Formula  Case  Functional  Arsenic-75 quadrupolar coupling constant C_Q [MHz]  Voronoi atomic spin population ρ [electrons]
zinc blende gallium arsenide  Na_Ga defect, charge -1, spin 1/2, about C3v symmetry, nucleus: As with 3 Ga at 2.40 to 2.41 Å and 1 Na at 2.65 Å, 4.55 Å from the atom with the most spin, mean of 3 alike  PBEsol on HSE06 geometries  -110  0.021